Compound; Case; Functional; Remark; Result
H_i near the SiO2/Si0.5Ge0.5(001) interface, Si0.5Ge0.5 coherently strained to Si; 0.4 Å into the amorphous SiO2 from interface 2, bonded to 1 Si at charge +1, bonded to 1 Si at charge -1, Fermi level at the VBM of Si0.5Ge0.5, against H2 molecules; HSE; "one site in one model; includes a wider rearrangement of the stack; its depth differs with its charge; not checked against measurements"; formation energy (charge +1) 1.05 eV
Al(acac)Cl adsorbed on Al/Ru-terminated RuAl(110); acac: acetylacetonate; r2SCAN+rVV10//rev-vdW-DF2; "the same calculation in rev-vdW-DF2 missed its lab check; the slab's lower magnetic state isn't used"; formation energy (against Al(s), CH4(g), H2O(g), HCl(g) and H2(g)) 0.36 eV
NH2NH adsorbed on the Mo(321) surface precovered with 10.8 × 10^14 F atoms/cm²; surface cell area 1.11 nm²; RPBE//rev-vdW-DF2; the same calculation in rev-vdW-DF2 missed its lab check on clean surfaces; "formation energy (against NH3(g) and H2(g)) 1.66 eV; change in adsorption energy from the clean surface (positive if weaker) 1.12 eV"
interstitial O near the interface of amorphous Al2O3 on bixbyite In2O3(001); 7.5 Å into the bixbyite In2O3 from interface 1, bonded to 1 In + 2 O at charge +2, bonded to 4 In at charge -2, Fermi level at the VBM of bixbyite In2O3, against O2 molecules; r²SCAN; "one site in one model; not checked against measurements"; formation energy (charge 0) 1.61 eV
SiCH3 on Al/Cu-terminated η2-CuAl(001) (axis setting b < c < a); -; RPBE//rev-vdW-DF2; the same calculation in rev-vdW-DF2 missed its lab check; formation energy (against CH4(g), SiH4(g) and H2(g)) 0.10 eV
atomic Co adsorbed on Al/Co-terminated CoAl(110) precovered with 2.2 I per nm²; 0.91 nm² cell; RPBE//rev-vdW-DF2; the same calculation in rev-vdW-DF2 missed its lab check on clean surfaces; formation energy (against Co(s)) 0.79 eV
PF2O adsorbed on the Rh(100) surface; -; r2SCAN+rVV10//rev-vdW-DF2; the same calculation in rev-vdW-DF2 missed its lab check; formation energy (against H2O(g), PH3(g), HF(g) and H2(g)) -3.66 eV
SiH3SiH2SiH2 adsorbed on the silicon-terminated (112) face of tetragonal WSi2 already covered with 14.5 fluorine atoms per square nanometer; surface cell area 1.24 nm²; optB88-vdW//rev-vdW-DF2; "the same calculation in rev-vdW-DF2 missed its lab check on clean surfaces; the surface itself rearranges; the layer rearranges into a higher form than its reference, and a lower one may exist; the layer has a lower arrangement that the search missed; may include a further rebuilding of the surface"; "formation energy (against SiH4(g) and H2(g)) -0.33 eV; change in adsorption energy from the clean surface (positive if weaker) 0.77 eV"